Rh(001) on MgTiO3(0001) (ilmenite structure) / r²SCAN+rVV10 with HSE06 band edges / electron barrier: 1.85 eV
Ccce AuSn4(010) on Fm-3m CdO(100) / r²SCAN+rVV10 with HSE06 band edges (remark: this method failed a lab check: a barrier's change between two metals on one substrate) / electron barrier: -1.13 eV / hole barrier: 2.01 eV
cubic AuZn(110) deposited on rhombohedral BaTiO3(11-20) / r²SCAN+rVV10 with HSE06 band edges (remark: this method failed a lab check: a barrier's change between two metals on one substrate) / electron barrier: 0.272 eV / hole barrier: 3.39 eV
Fm-3m Ag(100) on P63/mmc CuAlO2(10-10) / r²SCAN+rVV10 with HSE06 band edges (remark: this method failed a lab check: a barrier's change between two metals on one substrate) / electron barrier: 1.20 eV / hole barrier: 2.31 eV
cubic YSe(100) deposited on hexagonal Al5C3N(0001) / r²SCAN+rVV10 with HSE06 band edges (remark: this method failed a lab check: a barrier's change between two metals on one substrate) / electron barrier: 0.222 eV / hole barrier: 2.08 eV
Ir(110) contact to 1L MoSe2 / r²SCAN+rVV10 with HSE06 band edges (remark: this method failed a lab check: a barrier's change between two contacts, against spectra) / electron barrier: 0.894 eV / hole barrier: 0.911 eV
cubic Al(111) deposited on rhombohedral ZnCO3(10-14) / r²SCAN+rVV10 with HSE06 band edges (remark: this method failed a lab check: a barrier's change between two metals on one substrate) / electron barrier: 1.76 eV / hole barrier: 4.08 eV
film of Al on CdSe(0001) / r²SCAN with HSE06 band edges (remark: this method failed a lab check: a barrier's change between two contacts on one III–V crystal; this method failed a lab check: a barrier's change between two nitrides or other such compounds on Si or Ge) / electron barrier: -0.377 eV / hole barrier: 1.79 eV [measured: Al on CdSe: Schottky barrier for electrons = 0.98 eV (evaporated film, capacitance measurements)]
film of Er on AlP(001) / r²SCAN with HSE06 band edges (remark: this method failed a lab check: a barrier's change between two contacts on one III–V crystal; this method failed a lab check: a barrier's change between two nitrides or other such compounds on Si or Ge; 4f levels left out) / electron barrier: 0.147 eV / hole barrier: 2.11 eV
film of Hf3Si2 on AlSb(001) / r²SCAN with HSE06 band edges (remark: this method failed a lab check: a barrier's change between two contacts on one III–V crystal; this method failed a lab check: a barrier's change between two nitrides or other such compounds on Si or Ge) / electron barrier: 0.632 eV / hole barrier: 0.939 eV
film of Be on InGaP2(110) / r²SCAN with HSE06 band edges (remark: this method failed a lab check: a barrier's change between two contacts on one III–V crystal; this method failed a lab check: a barrier's change between two nitrides or other such compounds on Si or Ge) / electron barrier: 0.604 eV / hole barrier: 1.13 eV
SrF2(111) with an Al(111) overlayer / r²SCAN+rVV10 with HSE06 band edges / electron barrier: 2.09 eV